Calculated properties

According to r2SCAN, Gd2Ni2Zn (P4/mbm) has a volume of 19.0 Å³/atom.
According to r2SCAN, MgCN₂ (I-42d, #122) has a volume of 13.8 Å³/atom.
At the r2SCAN+rVV10 level, CoTaTe₃ (P2₁/m, #11) shows a volume of 25.9 Å³/atom.
At the r2SCAN+rVV10 level, half-Heusler ScPdBi (F-43m) shows a volume of 22.3 Å³/atom.